Calculated properties

According to HSE06 hybrid DFT, BrLaO2Pb in Cmcm, No. 63 has a theoretical Eg^dir of 4.53 eV, a theoretical density of 7.00 g/cm³ and an E_compound − E_competing phases of 26 meV/atom. At the r²SCAN+rVV10 level, lead metaniobate in P-31m, No. 162 shows a theoretical density of 6.33 g/cm³, an E_compound − E_competing phases of 44 meV/atom and an E_coh of 6.36 eV/atom. As measured, PbNb2O6 (phase not stated) has a density of 6.6 g/cm³ (298 K).